Simulation summary

Compound	Space group	System	Theory	Remark	Result
Si(SiH3)(CH3)(OH)-H(aq)	-	unreacted, with the bond to be attacked shown as a dash	B3LYP-D4/C-PCM	-	Si-H distance (bond to the leaving group) 1.492 Å
CO-covered Ru(0001)	-	slab cell with a surface area of 1.02 nm²	optB88-vdW//rev-vdW-DF2	the surface itself rearranges; at best metastable in rev-vdW-DF2; a forced packing, past saturation	mean adsorption energy per adsorbate (negative if bound) (19.6 per nm²) -0.30 eV
monoclinic HfO2	P2_1/c	point defect Ca_Hf, charge state -2, free-carrier scattering neglected, defect concentration 1 × 10²⁰ cm⁻³	r2SCAN + T-matrix and Boltzmann transport	this method missed its lab check on dopants that give free carriers; the host's anharmonic force constants fit less well than usual	mean phonon-defect scattering rate from the mass change alone (1.5 THz) 0.62 ns⁻¹; mean phonon-defect scattering rate from the mass change alone (2 THz) 1.9 ns⁻¹; mean phonon-defect scattering rate from the mass change alone (3 THz) 11 ns⁻¹; mean phonon-defect scattering rate from the mass change alone (4 THz) 36 ns⁻¹; mean phonon-defect scattering rate from the mass change alone (6 THz) 50 ns⁻¹; mean phonon-defect scattering rate from the mass change alone (8 THz) 23 ns⁻¹
wurtzite GaN	P6_3mc	point defect N_Ga, M_tot = 1 μ_B at q = -1, M_tot = 2 μ_B at q = -2	HISS	the spin is unsure; such barriers missed their lab check, and real ones can be far lower	classical capture barrier from the configuration-coordinate curves (electron capture at charge -1) 0.00 eV; Marcus capture barrier (electron capture at charge -1) 0.00 eV; Marcus capture barrier (hole capture at charge -2) 0.77 eV
bare Co(0001) versus amorphous SiO2 with 4.1 OH per nm²	-	initial uptake of tricarbonyl(trimethylenemethane)ruthenium after the inhibitor acetylacetone (enol) (100 Pa; a full layer wherever it stays), precursor at 10 Pa	transition-state theory on rev-vdW-DF2//r2SCAN+rVV10 (no better than guessing on published processes)	this method missed its lab check on sticking probabilities; first steps on ideal surfaces, not a film's selectivity; one patch of a glass that a learned potential made; the reference surface relaxed to a lower form; the slab has a lower form; this approach missed its lab check on selectivity; uptake on Co(0001) is rough	log10 of the uptake rate on Co(0001) over that on SiO2 (150 °C) -13.1
H-passivated Si(100)-2×1 with each dimer atom bonded to one H	-	reaction Si-H* + GeH4 → Si-GeH3* + H2, in-plane cell area 1.18 nm²	ωB97M-V//r2SCAN+rVV10	not checked against measurements	reaction energy (from the separated reactants to the separated products, with the product in its lowest form found) -0.25 eV
monoclinic Ga2O3	-	point defect Sb_Ga, octahedral Ga site, +2 charge state, free-carrier scattering neglected, defect concentration 1×10²⁰ cm⁻³	r2SCAN + T-matrix and Boltzmann transport	this method missed its lab check on dopants that give free carriers; the defect's scattering is probably a little low	mean phonon-defect scattering rate (1.5 THz) 0.98 ns⁻¹; mean phonon-defect scattering rate (2 THz) 4.8 ns⁻¹; mean phonon-defect scattering rate (3 THz) 26 ns⁻¹; mean phonon-defect scattering rate (4 THz) 62 ns⁻¹; mean phonon-defect scattering rate (6 THz) 56 ns⁻¹
the gas-phase reaction Zr(OtBu)4 + H2S → Zr(OtBu)3(SH) + tBuOH	-	-	transition-state theory on ωB97M(2)//PBE0-D3(BJ)	not checked against measurements; the saddle lies below the separated products; the barrier from the reactants' complex may be much higher	log10 of the rate per molecule in s⁻¹ under 100 Pa of the co-reactant (200 °C) -1.2; log10 of the rate per molecule in s⁻¹ under 100 Pa of the co-reactant (300 °C) -1.0; log10 of the rate per molecule in s⁻¹ under 100 Pa of the co-reactant (400 °C) -0.8
amorphous indium gallium zinc oxide with an atomic ratio of In:Ga:Zn = 2:1:1	-	O atom (bonded to 4 In; 2.96 Å from the defect) at interstitial H (charge -1; as a hydroxyl; nearest metals Ga at 2.4 Å, In at 2.7 Å, In at 2.7 Å, In at 2.8 Å and In at 2.8 Å)	HSE06 on r2SCAN geometries	such values missed their lab check; a learned potential made the glass; metals trap two of the electrons, and in HSE06 such forms are almost never as stable as charge +1	quadrupole coupling C_Q of ¹⁷O 2.28 MHz
wurtzite AlN with Zn on 4.17% of the cation sites and Si on 4.17% of the cation sites	-	stress-free, one quasi-random Al44Zn2Si2N48 cell	LDA	-	longitudinal sound speed along c at open circuit 10.80 km/s
H-decorated O vacancy near the interface of amorphous SiO2 on amorphous InGaZnO4 (interface model 2)	-	in the amorphous InGaZnO4, 2.3 Å away from interface 1	HSE06	one site in one model; the defect moves or rebonds away from this site; an unsure charge correction; a lower structure may be missing; the passivant doesn't stay bonded at the defect; a nearby site is lower; a lower state of another sort isn't counted; includes a wider rearrangement of the stack; not checked against measurements	binding energy (positive if bound) relative to a free H atom (Fermi level at the VBM of amorphous InGaZnO4) 5.15 eV; binding energy (positive if bound) relative to a free H atom (Fermi level at mid-gap of amorphous InGaZnO4) 3.84 eV; binding energy (positive if bound) relative to a free H atom (Fermi level at the CBM of amorphous InGaZnO4) 2.53 eV
clean W(100) surface	-	one impact of a neutral 15 eV He atom, incident along the normal, on a line that passes 0.35 Å from W 1.5 Å below the top and 1.87 Å from W 3.1 Å below the top, slab at 0 K, at the moment of the greatest force on the projectile	r2SCAN molecular dynamics	one trajectory, not a mean	force on the projectile 48.1 eV/Å; distance from the projectile to the nearest W atom 1.15 Å; depth of the projectile (below the host's highest atom, negative above it) 0.45 Å; kinetic energy of the projectile 1.72 eV